amorphous multicomponent oxide with In, Ga and Zn cations in a mole ratio of 3:2:1, O atom (of a hydroxyl; neighbours Zn at 2.03 Å (which has 4 O), In at 2.23 Å (5 O), In at 2.24 Å (6 O); H at 0.969 Å; 0.97 Å from the defect) at interstitial H (charge +1; as a hydroxyl; nearest metals Zn at 2.3 Å, In at 2.4 Å, In at 2.6 Å, In at 2.7 Å and In at 3.5 Å) by HSE06 on r2SCAN geometries (remark: such values missed their lab check; a learned potential made the glass) => ¹⁷O quadrupole coupling constant (C_Q) -5.36 MHz, ηQ 0.41
the reaction Al(CH3)2Cl* → Al(CH3)2* + Cl* on Al-terminated Al3Ta(110) precovered with 5.7 I per nm², 1.4 nm² cell by r2SCAN+rVV10//rev-vdW-DF2 (remark: the same calculation in rev-vdW-DF2 missed its lab check on clean surfaces' barriers; the layer rearranges into a higher form than its reference, and a lower one may exist) => activation energy (Ea) relative to the adsorbed reactant state 0.69 eV